crystal	case	method	remark	solute segregation energy, referenced to a substitutional site in bulk Al$_3$Sc (negative values favour segregation) [eV]
ruthenium atom in place of aluminum at the Σ5 [001](310) symmetric tilt grain boundary in L12 Al$_3$Sc	solute replacing Al at 1.2 Å from the GB plane, coverage of 1 atom per 1.06 nm²	r²SCAN	not checked against measurements	-0.57